Calculated properties

amorphous oxide with a metal composition of In:Ga:Zn = 1:3:2, In atom (bonded to 5 O and 1 H; to 5 O without the defect; 1.91 Å from the defect) at interstitial H (charge -1; as H on metal; nearest metals Zn at 1.8 Å, In at 1.9 Å, Ga at 2.7 Å, In at 3.2 Å and Ga at 3.2 Å)
functional: HSE06 on r2SCAN geometries
remark: such values missed their lab check, which had only other elements; a learned potential made the glass; usually not the lowest form at this charge
¹¹⁵In NMR quadrupolar coupling parameter C_Q: 312 MHz

β-Si3N4(0001) with a mixed termination of 6.0 OH nm⁻² and 6.0 NH nm⁻², etch step (*N)2SiF2 + HF(g) + NH3(g) → (*N)SiF3 + *NH + NH3(g) (HF breaking the Si-N back bond, with NH3 as the proton's relay; once the site has reacted with 1 HF; the site also has a dative bond to *NH2), 1.50 nm² cell
functional: r2SCAN+rVV10
remark: not checked against measurements; a lower adsorbed state, with the proton already passed, may exist; a proton is already shared or passed in the adsorbed state; the surface is metastable, as it has a lower form
combined adsorption energy E_ads of both molecules in the pre-reaction complex (negative if favourable): -1.82 eV

amorphous oxide with a metal composition of In:Ga:Zn = 5:1:6, O atom (neighbours Ga at 1.92 Å (which has 5 O), In at 2.25 Å (5 O), In at 2.27 Å (5 O), In at 2.43 Å (6 O), In at 2.51 Å (6 O); 2.55 Å from the defect) at interstitial H (charge -1; as H on metal; nearest metals In at 2.1 Å, In at 2.2 Å, In at 2.2 Å, In at 2.9 Å and Zn at 2.9 Å)
functional: r2SCAN ΔSCF
remark: not checked against measurements; a learned potential made the glass; usually not the lowest form at this charge; without the cell's charged background, about 0.2 eV higher per unit of positive charge
O 1s core-level binding energy shift relative to the O average in the defect-free film: -0.25 eV

HfNi3 (R-3m), r2SCAN structure
functional: LAK
a-axis ρ₀λ figure of merit in the constant-mean-free-path approximation: 70.5 ×10⁻¹⁶ Ω m²
ρ₀λ product along c (constant mean free path approximation): 28.1 ×10⁻¹⁶ Ω m²
resistivity times electron mean free path (same λ for all states, from the directional mean of the conductivity): 46.9 ×10⁻¹⁶ Ω m²

Mg(NCO) + Cl⁻ channel of DEA to gaseous MgCl(NCO)
functional: B2GP-PLYP-D3(BJ)//ωB97X-D3(BJ)
remark: not checked against measurements
thermochemical reaction threshold ΔE(0 K): 1.17 eV

gaseous OsBr3, name: osmium tribromide
functional: binary-encounter-Bethe (BEB) theory on Hartree-Fock orbitals with an ωB97M-V threshold
remark: not checked against measurements; Hartree-Fock's electronic state may differ from DFT's
total electron impact ionisation cross-section at 70 eV: 15.8 Å²
total electron impact ionisation cross-section at 100 eV: 15.1 Å²
total electron impact ionisation cross-section at 200 eV: 11.6 Å²
total electron impact ionisation cross-section at 500 eV: 6.66 Å²
total electron impact ionisation cross-section at 1000 eV: 4.00 Å²

C14 YOs2 (P63/mmc), r2SCAN structure
functional: LAK + Boltzmann transport with a constant relaxation time
remark: the same calculation in r2SCAN missed its lab check on Hall coefficients for a constant mean free path; a component's sign depends on the scattering that is assumed
ordinary Hall effect (OHE) coefficient in a weak a-axis magnetic field at 295 K (negative for electrons): 2.21 ×10⁻¹⁰ m³/C
ordinary Hall resistivity per unit field ρ_H/B at 295 K for weak B along c (negative for electron-like conduction): -0.661 ×10⁻¹⁰ m³/C
ordinary ⟨R_H⟩ (295 K, B → 0, orientation average): 1.25 ×10⁻¹⁰ m³/C

bare HfO2(-111) in the monoclinic phase, reaction SiMe2(NMe2)2 → SiMe2(NMe2)* + NMe2* (dissociative adsorption), 1.31 nm² cell
functional: rev-vdW-DF2//r2SCAN+rVV10
remark: r2SCAN+rVV10 missed its lab check on barriers; the saddle may be that of another motion
ΔE‡ (from the adsorbed state): 0.42 eV
ΔE_TS with reactants at infinite separation as reference: -1.19 eV
reverse barrier height E_b,rev: 0.32 eV
overall activation energy, largest rise from any state to a later one: 0.42 eV

amorphous InGaZnO4 of low density (4.75 g/cm³), Ga atom (bonded to 4 O; 3.22 Å from the defect) at interstitial H (charge -1; as H on metal; nearest metals Ga at 1.6 Å, Zn at 2.1 Å, Ga at 3.2 Å, Zn at 3.4 Å and In at 3.7 Å)
functional: DFT (r2SCAN)
remark: such values missed their lab check; a learned potential made the glass; usually not the lowest form at this charge; the sign means little, as η is near 1
quadrupole interaction constant C_Q of the ⁷¹Ga nucleus: 14.6 MHz
η_Q: 0.93

amorphous oxide with a metal composition of In:Ga:Zn = 1:1:4, Zn atom (with a share of the trapped electrons; neighbours O at 1.91, 1.99 and 2.10 Å; nearest metal Zn at 2.42 Å; 1.83 Å from the defect) at an O vacancy (charge 0; the missing O was bonded to 1 In and 3 Zn; nearest metals Zn at 1.5 Å, Zn at 1.7 Å, Zn at 1.8 Å, In at 2.3 Å and Zn at 3.3 Å)
functional: LAK on r2SCAN geometries
remark: such values missed their lab check; a learned potential made the glass
C_Q (e²qQ/h) of ⁶⁷Zn: 21.1 MHz
η_Q: 0.79

gas-phase reaction SiCl(CH3)3 + HCOOH → SiCl(CH3)2(OCHO) + CH4
functional: transition-state theory with Eckart tunneling on r2SCAN-D4//ωB97X-D3(BJ)
remark: the same calculation in ωB97M-V missed its lab check on rates
log10(k_∞/cm³ molecule⁻¹ s⁻¹) at 100 °C: -34.0
log10(k_∞/cm³ molecule⁻¹ s⁻¹) at 200 °C: -30.1
log10(k_∞/cm³ molecule⁻¹ s⁻¹) at 300 °C: -27.5
log10(k_∞/cm³ molecule⁻¹ s⁻¹) at 400 °C: -25.6

bis(hexafluoroacetylacetonato)palladium adsorbed on bare Cu(111), coverage 0.67 per nm², intact
functional: r2SCAN+rVV10
q_ads (Bader, net): -1.27 e
work function change upon adsorption: 0.08 eV

gaseous hmds⁻, singlet, anion of: bis(trimethylsilyl)aminyl radical
functional: ωB97X-D3(BJ)
least positive Hirshfeld partial charge among the CH3 groups: -0.19 e
highest sum of Hirshfeld atomic charges within one CH3 group: -0.18 e
partial charge per Si atom (Hirshfeld): 0.35 e
Hirshfeld charge on N: -0.59 e

surface-fluorinated bixbyite In2O3(111) (F coverage: 3.4 atoms/nm²), reaction In* + F* + HNMe2(g) → In(NMe2)* + HF(g) at a top In atom (originally bonded to 3 O and 3 F), 1.78 nm² cell
functional: HSE06-D3(BJ)//r2SCAN+rVV10
remark: not checked against measurements
reaction energy ΔE for taking up the ligand: 0.65 eV

dissociative ionization of gas-phase HfOF2 by electron impact to give HfF2⁺ + O + 2e⁻
functional: CCSD(T)//ωB97X-D3(BJ)
remark: not checked against measurements
thermochemical reaction threshold ΔE(0 K): 14.60 eV

amorphous Ta2O5 surface with 4.7 OH groups per nm² after bis(ethylcyclopentadienyl)ruthenium reacts with O-H* to form O-Ru(EtCp)* and release ethylcyclopentadiene, reaction Ru(EtCp)* + H2 → RuH(EtCp)* + H* (with that H on an atom that held the fragment), 1.27 nm² cell, gas at 10 Pa
functional: transition-state theory on HSE06-D3(BJ)//r2SCAN+rVV10
remark: not checked against measurements; one patch of a glass that a learned potential made; the slab has a lower form
decadic logarithm of the reverse reaction rate constant, k in s⁻¹, at 250 °C: 8.6

gaseous Y(SiMe3)3
functional: PBE0-D3(BJ)
molecular dipole: 4.79 D
orbital energy of the HOMO: -5.42 eV
calculated H-L gap: 3.40 eV
ZPVE: 869.1 kJ mol⁻¹
S°_298: 733 J/(mol K)
harmonic wavenumber of the strongest infrared band: 846 cm-1

elementary step COH* + * → OH* + C* on Mo(321)
functional: harmonic transition-state theory on rev-vdW-DF2
remark: this method missed its lab check on barriers
log10 k_fwd (s⁻¹) at 200 °C: 10.2
log10 k_fwd (s⁻¹) at 300 °C: 10.7
log10 k_fwd (s⁻¹) at 400 °C: 11.1
log10 of the reverse rate constant in s⁻¹ at 300 °C, per site at unit coverages: -5.1

gas-phase reaction SiMe3(NEtMe) → SiMe2(NEtMe) + Me
functional: PBE0-D3(BJ)
r(Si-C), leaving ligand, reactant geometry: 1.878 angstrom
summed Wiberg-Mayer bond order to the departing ligand: 0.84
relaxed stretching force constant of the bond being broken: 275 N/m
atoms-in-molecules (AIM) charge on the leaving ligand in the reactant: -0.72 e
vertical electronic dissociation energy (unrelaxed fragments): 416 kJ mol⁻¹

aqueous-phase cathodic half-reaction [WO(OH)2(H2O)3]⁺ + H⁺ + e⁻ → [W(OH)3(H2O)3]⁺
functional: ωB97M-V/SMD//B3LYP-D4 with 12 explicit outer waters
remark: the method's mean absolute error on like measurements is 0.19 V
standard electrode potential vs SHE: -0.72 V

aluminum replacing hafnium paired with a vacancy of oxygen at the 180-degree domain wall on (010) in polar orthorhombic (Pca21) Hf0.5Zr0.5O2, with the tetragonal pattern kept and the polar layers in register, cations ordered in planes that alternate along c, charge +1, defect at (0, 0, 0) and (-0.25, -0.25, -0.25) of the non-polar parent's cell, 3-fold O site, one defect per 53 Å² of wall
functional: r2SCAN+rVV10
remark: not checked against measurements; the defect partly reverses its neighbours; the wall slides freely from some places; uncorrected for its images' field, which can attract the wall
defect–domain-wall binding energy (positive = attractive): 0.925 eV

Ge-substituted CoSi2(111) (Si-terminated, one Si → Ge, site depth 6.1 Å)
functional: RPBE on rescaled rev-vdW-DF2 geometries
remark: the same calculation in rev-vdW-DF2 missed its lab check on pure metals; the thin clean slab is slightly more stable with its upper planes slid
substitution energy of Ge for Si relative to bulk Ge and bulk Si: 0.73 eV

the reaction Ir(Cp)* → Ir(cyclo[CCHCHCHCH])* + H* on Ir(111)
functional: RPBE//rev-vdW-DF2
activation energy from the adsorbed reactant: 1.75 eV

an isolated pair of neutral V and Bi atoms, lowest electronic state found, relative to the separate atoms
functional: scalar-relativistic CCSD(T)
remark: not checked against measurements
E_int at R = 0.45 Å: 3429.2 eV
E_int at R = 0.5 Å: 2502.2 eV
E_int at R = 0.6 Å: 1384.9 eV
E_int at R = 0.7 Å: 792.5 eV
E_int at R = 0.8 Å: 478.0 eV
E_int at R = 0.9 Å: 303.1 eV